Simulation summary

Al on the Ni sublattice at the Σ7 (321)[-111] symmetric tilt GB of CsCl-ordered NiAl, one antisite atom per 0.92 nm², at an Ni site 0.6 Å from the boundary plane; r2SCAN meta-GGA (remark: not checked against measurements); segregation energy from substitutional solution in the NiAl bulk (negative when the solute is bound) -0.29 eV
P on the Al site at the coincidence interface between NiAl(110) and O-terminated α-quartz SiO2(0001), substitutional solute on the Al sublattice at 1.4 Å from the interfacial plane, 1.74 nm² per solute, 15:8 supercell matching, rotation 30°, in-plane strain in SiO2 of 2.9% and 0.8%; r2SCAN meta-GGA (remark: not checked against measurements; an idealized interface, with no sites tried inside the SiO2; the partner has distorted); segregation energy from substitutional solution in the NiAl bulk (negative when the solute is bound) -1.46 eV